Computed values

* tetragonal Ir4 Pt5 (I4/mmm), $\mathrm{V_{Pt}}^{×}$ defect (next to 6 Ir and 6 Pt), calculated in a cell of 27 atoms: HSE06 DOS within ~0.4 eV of E$_{F}$ 0.934 states/eV per atom
* (100)-oriented tetragonal Ag2 Ge1 Si1 Sr1 surface (I4mm), slab thickness = 6.6 Å: rev-vdW-DF2 work function φ 4.06 eV